First-principles data

1. Cs3K(O2)3 in R-3c: DFT-r2SCAN quadrupole coupling size (K) 1.23 MHz, highest NQR line (K) 0.617 MHz, field gradient Vzz (O) 24.9 ×10²¹ V/m², field gradient's asymmetry (O) 0.66, quadrupole coupling size (O) 15.4 MHz, highest NQR line (O) 4.32 MHz
2. barium aluminum nitride Ba7Al3N2 in P2/m, #10: DFT-r2SCAN nearest neighbours (Ba–N) 2.48 Å, nearest neighbours (Al–Al) 2.82 Å, nearest neighbours (Ba–Al) 3.64 Å
3. HfP2S8 in C2/m: r²SCAN+rVV10 nearest neighbours (P–S) 2.01 Å, nearest neighbours (S–S) 2.10 Å, nearest neighbours (Hf–S) 2.52 Å
4. Co2Pt7 intermetallic in Fmmm, #69: DFT-r2SCAN mean Bader charge (Co) 0.73 e, mean Bader charge (Pt) -0.21 e
5. Na2Zn(OH)4 in P21/c: DFT-r2SCAN electrons per atom (filled shells, Zn 3d) 9.9, band centre from the valence band top (filled shells, Zn 3d) -3.69 eV, electrons per atom (filled shells, O 2p) 5.2, band centre from the valence band top (filled shells, O 2p) -2.19 eV, electrons per atom (filled shells, H 1s) 0.3, band centre from the valence band top (filled shells, H 1s) -5.06 eV
6. Mo4CrSi3 in I4/mcm: DFT-r2SCAN volume 14 Å³/atom
7. La6Si2Te3S in C2/m, #12: r²SCAN+rVV10 elastic constant (C11) 142 GPa, elastic constant (C12) 20.6 GPa, elastic constant (C13) 26.5 GPa, elastic constant (C22) 107 GPa, elastic constant (C23) 59.5 GPa, elastic constant (C33) 100 GPa
8. Sc4NiPd2Zn in R-3m: DFT-r2SCAN absorption of a small sphere in water (400 to 700 nm) 26 μm²/μm³, absorption of a small sphere in water (700 to 1350 nm) 8.7 μm²/μm³
9. scandium tin niobium oxide ScSnNbO6 in P42nm, #102: DFT-r2SCAN electrons per atom (filled shells, Nb 4d) 2.4, band centre from the valence band top (filled shells, Nb 4d) -3.89 eV, electrons per atom (filled shells, O 2p) 5.0, band centre from the valence band top (filled shells, O 2p) -2.45 eV
10. rubidium bismuth tin sulfide RbBiSnS3 in P21/m, #11: r²SCAN+rVV10 shifted to the HSE06 gap refractive index at long wavelengths 2.70, electronic permittivity 7.29, refractive index at 589 nm 3.06, birefringence at long wavelengths 0.139, birefringence at 589 nm 0.187, onset of direct absorption at 1 per μm 2.22 eV
11. samarium cobalt germanide Sm3Co2Ge3 in Cmcm, #63: DFT-r2SCAN volume 20 Å³/atom
12. PdCuZn2 intermetallic in P4/mmm, #123: DFT-r2SCAN reflectance (450 nm) 37 %, reflectance (550 nm) 67 %, reflectance (633 nm) 81 %, reflectance (650 nm) 83 %